Calculations on SiSn (space group No. 8) (+3% biaxial strain in (001), no Poisson relaxation) with DFT (LDA) yield a calculated band gap of 0.0 eV.
Experiment gives unstrained KBr (NaCl structure, Fm-3m) a band gap of 7.5 eV (approximate value). Calculations on KBr (space group No. 221) (cell parameters taken from TlBr) with GW (G₀W₀@PBE) yield a calculated band gap of 6.3 eV.
Calculations on CaMg$_{2}$Sb$_{2}$ (space group No. 164) (+1.2% biaxial strain parallel to (10$\bar{1}$0)) with PBE0@PBE yield a calculated band gap of 1.9 eV.
Experimentally, Cd0.75Hg0.25Te (alloy, F-43m) has an optical gap of 1.15 eV (film, electrodeposited as x = 0.72, annealed at 300 C with Hg loss, optical absorption). Calculations on Cd$_{3}$HgTe$_{4}$ (space group No. 8) (-0.5% biaxial strain parallel to (010)) with HSE06@PBE yield a calculated band gap of 1.0 eV.